Calculated properties

Calculations on rhombohedral MgHg₂Zn₂Te₅ in R3m with r²SCAN yield a conduction-band effective mass of 0.07 mₑ.

Calculations on the rhombohedral Ta₂NbIn₂Se₆(101̄1) surface in R32 (15.2 Å slab) with HSE06 (remark: doubtful: it includes the strain energy of another functional's geometry) yield a specific surface energy of 0.83 J m-2.

Calculations on the (010) surface of UMoC2 in Pnma (7.9 Å film) with PBEsol yield a specific surface energy of 3.24 J m-2.

Calculations on a two-dimensional (2D) nanosheet of 1T-tantalum carbosulfide (3-layer slab) with HSE12 yield an average DOS within approximately ±0.2 eV of the Fermi level of 0.191 states/eV per atom.